Calculated properties

[DD-PBE0 on HSE06 geometries] wurtzite aluminum nitride in P6_3mc, no. 186, Os-for-Al substitution, charge +3, spin 1, about C3v symmetry, nucleus: N with 4 Al at 1.87 to 1.98 Å, 2.91 Å from the atom with the most spin: ¹⁴N isotropic hyperfine coupling constant = -1.03 MHz, nitrogen-14 anisotropic hyperfine parameter (A∥ − a)/2 = 0.00 MHz, quadrupolar coupling constant CQ for nitrogen-14 = 0.68 MHz, local spin population from Voronoi analysis = -0.008 electrons
[HSE06] h-boron nitride in P6_3/mmc, no. 194, C–vacancy complex (C_B–V_B), at the measured lattice, charge 0, spin 1, about Cs symmetry, nucleus: N with 1 C at 1.30 Å and 1 B at 1.45 Å, 2.77 Å from the atom with the most spin (remark: not fully relaxed): ¹⁴N isotropic hyperfine coupling constant = 37.6 MHz, nitrogen-14 anisotropic hyperfine parameter (A∥ − a)/2 = 5.53 MHz, quadrupolar coupling constant CQ for nitrogen-14 = -2.46 MHz, asymmetry parameter of the electric-field-gradient (EFG) tensor = 0.12, local spin population from Voronoi analysis = 0.217 electrons, l = 0 projected spin population in the atom's PAW sphere = 0.027 electrons
[DD-PBE0 on HSE06 geometries] wurtzite gallium nitride, W-for-Ga substitution, charge +1, spin 1, about C3v symmetry, nucleus: N with 1 W at 1.98 Å and 3 Ga at 1.98 to 1.99 Å, 1.98 Å from the atom with the most spin, mean of 3 alike: ¹⁴N isotropic hyperfine coupling constant = -2.57 MHz, nitrogen-14 anisotropic hyperfine parameter (A∥ − a)/2 = 0.72 MHz, quadrupolar coupling constant CQ for nitrogen-14 = -0.66 MHz, local spin population from Voronoi analysis = 0.072 electrons